A-type lanthanum oxide, Cr(La), total magnetic moment 1 μB for q = +2 and 2 μB for q = +1 / HSE06 / ε(+2/+1) − Ev 1.36 eV / Ec − ε(+2/+1) 3.88 eV
MgZn3Se4 (P-43m), Er on Zn's site, an ordered alloy / HSE06 + a hydrogenic model with r2SCAN's band mass (remark: the host's gap may be too narrow; this method missed its lab check; 4f levels left out) / ε(+1/0) − Ev 2.61 eV / Ec − ε(+1/0) 0.03 eV
4H-SiC (P63mc), C on Si's site next to F on C's site, on the hexagonal site of Si and the quasi-cubic site of C, net spin 0 μB at charge +1 and 1 μB at charge 0 / HISS (remark: may be a broken-symmetry spin state; this method missed its lab check) / ε(+1/0) − Ev 2.36 eV / Ec − ε(+1/0) 1.32 eV
ordered In₀.₂₅Al₀.₇₅P (P4̄3m), Sr(Al), ordered alloy / r2SCAN with HSE06 band edges (remark: the host's gap may be too narrow; this method missed its lab check) / ε(0/-1) − Ev 0.75 eV / Ec − ε(0/-1) 1.65 eV
AlAs (aluminum arsenide), Si(Al)–Si(Al) pair, most stable configuration of each charge state / DD-r2SCAN (remark: the pair may not be bound; not checked against measurements) / ε(+2/0) − Ev 1.81 eV / pressure derivative of the (+2/0) level position above the valence-band maximum 7 meV/GPa / pressure coefficient of the depth of the (+2/0) charge transition level below the conduction band edge -25 meV/GPa
hafnon (hafnium silicate), Pd(Si) / r2SCAN with HSE06 band edges (remark: less sure for a partly filled d or f shell; the host's gap may be too narrow) / ε(-2/-3) − Ev 5.10 eV / Ec − ε(-2/-3) 2.14 eV
GaN (gallium nitride), Zn(Ga)–Fᵢ pair, most stable configuration of each charge state / HSE06 (remark: not checked against measurements) / ε(0/-1) − Ev 1.34 eV / pressure derivative of the (0/-1) level position above the valence-band maximum 0 meV/GPa / pressure coefficient of the depth of the (0/-1) charge transition level below the conduction band edge 38 meV/GPa
InGaZnO4 (P2/m), interstitial O next to interstitial O, with its cations ordered, net spin 1 μB at charge -1 and 0 μB at charge -2 / HSE06 (remark: one charge is never the lowest (negative U); the pair isn't bound at some charges) / ε(-1/-2) − Ev 2.02 eV / Ec − ε(-1/-2) 1.00 eV
alpha-arsenic triselenide, Au(As), 4e Wyckoff site, 3 Se neighbours, mean distance 2.43 Å / DD-RSH-CAM (remark: spin-orbit coupling matters here, and is left out; less sure for a partly filled d or f shell) / ε(-1/-2) − Ev 1.52 eV / Ec − ε(-1/-2) 0.63 eV
rhombohedral YOF (R-3m), Fe on Y's site / HSE06 (remark: less sure for a partly filled d or f shell; the host's gap may be too narrow; this method missed its lab check) / ε(0/-1) − Ev 3.65 eV / Ec − ε(0/-1) 2.99 eV / ε(-1/-2) − Ev 5.92 eV / Ec − ε(-1/-2) 0.71 eV
orthorhombic Sb2Se3 (Pnma), interstitial Pd / DD-RSH-CAM (remark: a lower state may be missing; less sure for a partly filled d or f shell; a charge may not be stable; this method missed its lab check) / ε(+4/+2) − Ev 0.09 eV / Ec − ε(+4/+2) 1.28 eV
1T-hafnium disulfide (P3̄m1), vanadium substituting for hafnium / G0W0 from r2SCAN + r2SCAN+rVV10 relaxation energies (remark: less sure for a partly filled d or f shell; a doubtful quasiparticle; not converged with the cell's size; not checked against measurements) / ε(+1/0) − Ev 0.47 eV
ordered GeSe₀.₇₅S₀.₂₅ (P1̄), Auᵢ, ordered alloy / DD-RSH-CAM + a hydrogenic model with r2SCAN's band mass (remark: a lower state may be missing; spin-orbit coupling matters here, and is left out; less sure for a partly filled d or f shell; this method missed its lab check) / ε(+1/0) − Ev 1.40 eV / Ec − ε(+1/0) 0.01 eV
C-type dysprosium oxide, N(O) / DD-RSH-CAM (remark: the host's gap may be too wide; this method missed its lab check; 4f levels left out) / ε(+4/+2) − Ev 2.23 eV / Ec − ε(+4/+2) 4.50 eV
diamond cubic Si (Fd-3m), Sb on Si's site next to interstitial N, in its lowest form at each charge / HSE06 / ε(+1/0) − Ev 0.42 eV / pressure derivative of the (+1/0) level position above the valence-band maximum 11 meV/GPa / pressure coefficient of the depth of the (+1/0) charge transition level below the conduction band edge -29 meV/GPa
o-hafnium oxide (Pca2₁), C(O)–La(Hf) pair, most stable configuration of each charge state / HSE06 (remark: not checked against measurements) / ε(+1/0) − Ev 3.23 eV / pressure derivative of the (+1/0) level position above the valence-band maximum 0 meV/GPa / pressure coefficient of the depth of the (+1/0) charge transition level below the conduction band edge 9 meV/GPa
rutile SnO2 (P42/mnm), Pt on Sn's site / r2SCAN with HSE06 band edges (remark: spin-orbit coupling matters here, and is left out; less sure for a partly filled d or f shell; the host's gap may be too narrow) / ε(+1/0) − Ev 1.22 eV / Ec − ε(+1/0) 1.63 eV
CaF₂ (calcium fluoride) (Fm3̄m), Na(Ca)–Y(Ca) pair, most stable configuration of each charge state / HSE06 (remark: not checked against measurements) / ε(+1/0) − Ev 0.84 eV / pressure derivative of the (+1/0) level position above the valence-band maximum -10 meV/GPa / pressure coefficient of the depth of the (+1/0) charge transition level below the conduction band edge 86 meV/GPa
bixbyite indium oxide (Ia3̄), C(O)–Hᵢ pair, total magnetic moment 1 μB for q = +2 and 0 μB for q = +1 / HSE06 (remark: it has rearranged away from the named sites; one charge is never the lowest (negative U)) / ε(+2/+1) − Ev 2.12 eV / Ec − ε(+2/+1) 0.49 eV
corundum (alumina), Mo(Al), total magnetic moment 2 μB for q = +1 and 3 μB for q = 0 / DD-r2SCAN / ε(+1/0) − Ev 4.23 eV / Ec − ε(+1/0) 5.92 eV
β-Si3N4 (P63/m), vacancy of N next to interstitial H, on the N site with 3 Si neighbours at a mean 1.73 Å, net spin 0 μB at charge 0 and 1 μB at charge -1, in a metastable form at charge -1 / HISS (remark: one charge is never the lowest (negative U); this method missed its lab check) / ε(0/-1) − Ev 5.41 eV / Ec − ε(0/-1) 1.22 eV
an extra Ni atom in amorphous ZrO2, mean over cells' lowest sites / r²SCAN (remark: not checked against measurements; a learned potential made the glass) / ε(+3/+2) − Ev 0.52 eV / ε(+2/+1) − Ev 2.61 eV / ε(+1/0) − Ev 3.14 eV
ordered AlSb₀.₅As₀.₅ (P4̄m2), Li(Al), ordered alloy / HSE06 (remark: spin-orbit coupling matters here, and is left out; may be too deep) / ε(0/-1) − Ev 0.40 eV / Ec − ε(0/-1) 0.94 eV / ε(-1/-2) − Ev 0.71 eV / Ec − ε(-1/-2) 0.63 eV
CdTe (cadmium telluride), Ti(Cd) / DD-RSH-CAM (remark: spin-orbit coupling matters here, and is left out; less sure for a partly filled d or f shell; this method missed its lab check) / ε(+1/0) − Ev 0.68 eV / Ec − ε(+1/0) 1.29 eV
α-MoO3 (Pnma), Au on Mo's site / DD-RSH-CAM (remark: spin-orbit coupling matters here, and is left out; less sure for a partly filled d or f shell) / ε(+1/0) − Ev 1.90 eV / Ec − ε(+1/0) 2.75 eV / ε(0/-3) − Ev 3.40 eV / Ec − ε(0/-3) 1.26 eV
WO₃ (tungsten trioxide) (P2₁/c), Sr(W) / DD-RSH-CAM / ε(+4/+2) − Ev 1.69 eV / Ec − ε(+4/+2) 2.17 eV / ε(+2/0) − Ev 1.92 eV / Ec − ε(+2/0) 1.94 eV / ε(0/-2) − Ev 2.30 eV / Ec − ε(0/-2) 1.56 eV
rhombohedral barium titanate, Ru(Ti) / DD-RSH-CAM (remark: less sure for a partly filled d or f shell; a charge may not be stable) / ε(+3/+2) − Ev 0.70 eV / Ec − ε(+3/+2) 4.49 eV / ε(+2/+1) − Ev 0.87 eV / Ec − ε(+2/+1) 4.32 eV
cristobalite-like GeSe2 (I-42d), interstitial Mo / G0W0 from r2SCAN + r2SCAN+rVV10 relaxation energies (remark: a lower state may be missing; less sure for a partly filled d or f shell; not converged with the cell's size; not checked against measurements) / ε(+1/0) − Ev 1.45 eV / ε(0/-2) − Ev 1.93 eV
AlN (aluminum nitride), Be(Al)–Zr(Al) pair, most stable configuration of each charge state / HSE06 (remark: not checked against measurements) / ε(0/-1) − Ev 5.00 eV / pressure derivative of the (0/-1) level position above the valence-band maximum 12 meV/GPa / pressure coefficient of the depth of the (0/-1) charge transition level below the conduction band edge 32 meV/GPa
ordered Sc₀.₁₂₅Al₀.₈₇₅N (Cm), Au(Sc), ordered alloy / DD-RSH-CAM (remark: spin-orbit coupling matters here, and is left out; less sure for a partly filled d or f shell; the carriers may be the host's own; a charge may not be stable) / ε(+2/+1) − Ev 0.59 eV / Ec − ε(+2/+1) 5.41 eV
Cr_Mo–H_ad complex in free-standing monolayer 2H-MoTe₂ / dielectric-dependent range-separated hybrid r2SCAN (remark: the same atoms are lower as another defect; such values missed their lab check) / ε(+1/0) − Ev 0.42 eV / Ec − ε(+1/0) 1.49 eV / Fermi-level position of the +1/0 charge-state transition, with the vacuum level as zero -4.98 eV / ε(0/-1) − Ev 1.28 eV / Ec − ε(0/-1) 0.63 eV / Fermi-level position of the 0/-1 charge-state transition, with the vacuum level as zero -4.12 eV
Aurivillius-phase strontium bismuth tantalate (Cmc2₁), Gd(Ta) / r2SCAN with HSE06 band edges (remark: the host's gap is unsure; the carriers probably lie mostly on the host's atoms; 4f levels left out) / ε(0/-2) − Ev 1.13 eV / Ec − ε(0/-2) 2.63 eV